DFT results

| formula | symmetry | theory | calculated density [g/cc] | formation energy ΔE<sub>cp</sub> relative to the most competing phases [meV per atom] | cohesive energy [eV atom⁻¹] |
|---|---|---|---|---|---|
| TaScHg<sub>2</sub>O<sub>6</sub> | R-3 | r2SCAN+rVV10 | 9.68 | 52 | 5.36 |